crystal	symmetry	functional	largest local spin magnetic moment μ_spin [Bohr magnetons]
Co₃AlB₂	P6₄22	DFT (PBE)	0.330